| Formula | Case | Functional | Remark | Result |
|---|---|---|---|---|
| OH- and H-covered (101̄0) face of AlN (one OH on each topmost aluminum, one H on each topmost nitrogen) | etch step *Al + *NH2 + HCl(g) → *Al-Cl + NH3(g) (HCl turning NH2 into NH3; once the site has reacted with 1 HCl), simulation cell of 0.93 nm² | HSE06-D3(BJ)//r2SCAN+rVV10 | not checked against measurements; the surface is metastable, as it has a lower form | E_ads of the reactant (negative if bound) -0.49 eV |
| hydroxyl-covered monoclinic HfO₂(1̄11) with OH densities of 2.3 nm⁻² (terminal) and 2.3 nm⁻² (bridging) | surface Hf atom (bonded to 6 O, and to N of the adsorbate; 1.8 Å below the adsorbate-free surface's top heavy atom) beside the adsorbed product of the step O-Zr(C5H5)(NMe2)2* + H2O → O-Zr(C5H5)(NMe2)(OH)* + HNMe2 (earlier: ZrCp(NMe2)3 binds at O-H and loses NMe2 as HNMe2), adsorption density 0.76 nm⁻² | r2SCAN ΔSCF on r2SCAN+rVV10 geometries | its lab check passed, but had no case like this; the product may have lower forms; less sure for a transition metal in a compound | XPS chemical shift of Hf 4f7/2 from the substrate component 0.02 eV; Hf 4f7/2 BE shift from the substrate line (initial-state part only) 0.04 eV; final-state contribution to the Hf 4f7/2 core-level shift relative to the substrate peak -0.02 eV |